surface reaction BH₂OC(CH₃)(CHC(CH₃)(O))_ads → acac_ads + BH₂_ads on Ru(10-15), acac: acetylacetonate by rev-vdW-DF2 => d(B–O) at the transition state for the bond being cleaved 1.97 Å, imaginary frequency of the transition state (magnitude, rigid slab) 280 cm⁻¹, net atomic Bader charges summed over the adsorbate in the transition state -0.86 e, change in forward activation energy on including zero-point energy -0.09 eV